Simulation summary

HSE03 gives InGa₃NP₂As (space group Pmm2, No. 25) an energy of mixing ΔE_mix (reference states: In₄NP₂As and Ga₄NP₂As, both in space group Pmm2) of -27.52 meV per atom.